Computed values

At the optB88-vdW level, ordered Sr0.5Ca0.5RuO3 [I-42m] shows an enthalpy of formation of -2.19 eV per atom.